Calculated properties

r2SCAN meta-GGA predicts that Sm2PdGa3 [Cm, No. 8] has a volume of 21 Å³/atom.

r2SCAN meta-GGA predicts that Ti3Cd3O [Fd-3m, No. 227] has a volume of 16 Å³/atom.

r2SCAN meta-GGA predicts that PdIrO4 [P2/m] has a volume of 11 Å³/atom.

r²SCAN+rVV10 gives BiSb3 [R-3m, No. 166] a volume of 32 Å³/atom.